Calculated properties

1. Sr2HfZrO6 (I4/m), -0.8% biaxial strain in the (001) plane: PBEsol electron effective mass 0.68 m_e
2. ordered In$_{0.8}$Al$_{0.2}$P (Imm2), under an applied pressure of 4 GPa: GLLB-SC electron effective mass 0.13 m_e
3. rutile-type CaBr$_2$, +2% strain applied along the [110] axis: PBEsol electron effective mass 0.73 m_e
4. ZnO: PBE electron effective mass 0.13 m_e [observed: electron mass = 0.28 m_e (density-of-states)]
5. ordered Sn$_{0.5}$Si$_{0.5}$O$_2$ (I4$_1$md), biaxial ε$_∥$ = -1.2%, (001) plane: r²SCAN electron effective mass 0.31 m_e
6. CsAuBr2Cl (Cm, #8), biaxially strained by +1% in the (100) plane: PBEsol (remark: doubtful) electron effective mass 0.16 m_e
7. K4ZnAsP (R3m): PBE electron effective mass 0.27 m_e
8. 3C-SiC, +3.6% shear, axes [001] and [110]: PBE (remark: doubtful) electron effective mass 0.29 m_e [observed: unstrained SiC (cubic, F-43m): electron mass = 0.345 m_e (average mass at X valley)]
9. α-Si$_3$N$_4$, biaxial ε$_∥$ = +3%, (0001) plane: GFN1-xTB (tight binding) electron effective mass 0.80 m_e [observed: Si3N4 (amorphous): electron mass = 0.5 m_e (film, approximate value)]
10. MgBeS4 (P21/c): PBE (remark: doubtful) electron effective mass 0.69 m_e
11. ordered Mg$_{0.6}$Cd$_{0.4}$O (Immm), biaxial ε$_∥$ = +3%, (001) plane: PBEsol electron effective mass 0.23 m_e
12. CsPbI3 (Pm-3m): PBEsol electron effective mass 0.15 m_e